Calculated properties

[MACE-MPA-0 (machine-learned potential)] Sr5Ge3 [I4/mcm], As incorporated on the Ge sublattice (9-fold site), 1 out of 12: energy of substitution = -1.0 eV
[r2SCAN] TaPt [P4/mmm], (110) surface, 9.9 Å film: average nearest-neighbor distance = 2.767 Å, film thickness measured between the outermost atomic centers = 7.986 Å, closest atom–atom distance = 2.745 Å
[PBEsol] KAuCl4 [P21/c], (001)-oriented surface, slab thickness = 18.1 Å: ionization potential = 6.4 eV
[r2SCAN+rVV10] CaAl2S2Se2 [Cccm], neutral missing Ca atom, 56-atom host supercell (remark: doubtful): total magnetic moment per cell = 0.498 μ_B, maximum local spin moment = 0.039 μ_B
[HSEsol] tetragonal CaCl2, (101)-oriented surface, slab thickness = 13.9 Å: electron affinity = 1.9 eV
[PET-OMat-S (machine-learned potential)] Nb2TiVO8 [Imm2]: average volume per atom = 12 Å³ per atom
[r2SCAN+SOC] HfTa3C3 [R3m], Nb incorporated on the Ta sublattice (site 3 of 3), 1 out of 12 (remark: doubtful: it includes the strain energy of another functional's geometry): energy of substitution = 0.1 eV
[r2SCAN] K3NO3 [I4cm], Cl incorporated on the O sublattice (6-fold site), 1 out of 12: cell length a = 7.256 Å, unit-cell edge length c = 10.68 Å, mean distance between the dopant and its 6 nearest neighbours = 2.950 Å, relative change in mean atomic volume = 5.803 %
[r2SCAN+rVV10] FePt5 [P-62m]: average DOS within approximately ±0.4 eV of the Fermi level = 0.853 states/eV per atom, spin polarization near EF = -19.05 %, maximum local spin moment = 3.545 μ_B
[PBEsol] WMoGeSi3 [P4mm], under +0.75% of biaxial strain in the (001) plane: cell length a = 3.249 Å, unit-cell edge length c = 7.895 Å
[rVV10] HfSn3S3Se5 [P3m1], neutral Se on the Sn site (site 3 of 3), supercell size: 36 atoms, reference: pure elements: E_form = 1.6 eV
[r2SCAN+SOC] Ga4NP3 [Pmm2], Ge incorporated on the P sublattice (site 1 of 2), 1 out of 12: calculated energy separation between the highest filled and lowest empty states = 0.000 eV
[vdW-DF-cx] LuGe2TaO8 [I-4], N incorporated on the O sublattice (site 2 of 2), 1 out of 16: total magnetic moment per cell = 0.999 μ_B, maximum local spin moment = 0.515 μ_B
[HSE06] Mg2Cu4Si2S2SbTe5 [P1], middle pair (remark: doubtful: it includes the strain energy of another functional's geometry): pair interaction energy E_int (negative values indicate attraction) = -0.321 eV
[PBEsol] TiCoNi2Al4 [P4/mmm], Nb incorporated on the Ti sublattice, 1 out of 4: energy of substitution = 0.4 eV
[HSE06] B4PAs2Sb [Cm], neutral missing B atom (next to 1 As, 2 P and 1 Sb), 48-atom host supercell: calculated width of the largest electronic gap close to EF = 0.806 eV, calculated energy separation between the highest filled and lowest empty states = 0.000 eV